{"formula": "S5Se3Sn3Ta", "sg": "Pm", "xc": "rVV10", "lowest optical phonon at the zone centre (negative if imaginary) [cm⁻¹]": 36.68}
{"formula": "FeTa5", "sg": "P4/mmm", "xc": "PBEsol+DMFT", "largest lasting moment of a d shell in the paramagnet [μB]": 0.453, "largest instantaneous moment of a d shell [μB]": 1.827, "mass enhancement of the quasiparticles": 1.197}